First-principles data

When the thorium hafnium nitride ThHfN2 [R-3m, rhombohedral] is calculated with DFT-r2SCAN, the ρ_calc is 12.95 g/cm³, the E_compound − E_competing phases is 22 meV atom⁻¹, the cohesive energy is 7.27 eV atom⁻¹ and the total DOS at the Fermi energy is 0.26 per eV per atom.

When a (001) slab of BaPt3Al4 intermetallic [P4/mmm, tetragonal] (another cut) is calculated with DFT-r2SCAN, the surface energy γ is 0.96 J/m2.

We ran DFT-r2SCAN on Si: the Si(001) surface with 2 Ge, 1 Si and 2 H added, structure 90f02a and found that its relative energy (starting structure = 0) is -2.11 eV.

We ran DFT-PBE on the (10-11) surface of LaGa2 [P6/mmm] and found that its surface energy γ is 0.87 J/m2.

When Pb2TeI2 [P-3m1, trigonal] is calculated with r2SCAN+rVV10, the net spin moment is 0.00 μB per atom.

We ran DFT-r2SCAN on δ-Ni2Al3 [P-3m1] and found that its average volume per atom is 13.5 Å³ per atom.

When Ca2MgO2Br2 [I4/mmm, tetragonal] is calculated with DFT-r2SCAN, the theoretical min. direct gap is 4.96 eV.

We ran DFT-HSE06 on tungstia [P31m, trigonal] and found that its theoretical min. direct gap is 4.29 eV. Experimentally, WO3 (P21/c) has a smallest direct gap of 3.5 eV (direct optical gap, photoelectrochemical).

We ran DFT-r2SCAN on the cerium aluminum silicide CeAlSi2 [P-3m1, trigonal] (remark: the magnetic order is undecided) and found that its maximum local magnetic moment is 0.90 μB, its magnetisation μ_0M is 0.14 T, its abs((N_↑ − N_↓)/(N_↑ + N_↓)) at E_F is 26 % and its energy of the lowest non-ferromagnetic order relative to the ferromagnetic state is 0.0 meV per magnetic atom.

When BP:Be ([Be] = 10^18.2 cm⁻³, growth temperature 1100 °C, anion share 1) is calculated with VASP (PBEsol with hybrid band edges) (remark: in holes, at the solubility limit), the base-10 logarithm of the doping limit per cm³ is 18.03.

We ran our DFT code (PBEsol) on GaN: GaN with 1 C, 1 Mg and 1 H added, and 1 Ga and 2 N removed, structure 17f559 and found that its relative energy (starting structure = 0) is 0.63 eV.

When the lithium lead zirconium fluoride Li2PbZrF8 [I-4, tetragonal] is calculated with DFT-r2SCAN, the clamped-ion permittivity ε_∞ computed with the r2SCAN functional is 2.57.

When the barium iridium phosphide BaIr2P2 [I4/mmm, tetragonal] is calculated with DFT-r2SCAN, the net spin moment is 0.00 μB per atom.

When WPt2 intermetallic [P63/mmc, hexagonal] (no spin) is calculated with DFT-r2SCAN, the ΔH_f is -0.15 eV atom⁻¹.

We ran DFT-PBE on the cesium titanium sulfide CsTi2S4 [R-3m, rhombohedral] and found that its average volume per atom is 25.3 Å³ per atom.

When magnesium metastannate [R3c, rhombohedral] is calculated with r2SCAN+rVV10, averaged at 300 K, the direction-averaged hole mass is 2.96 m_e.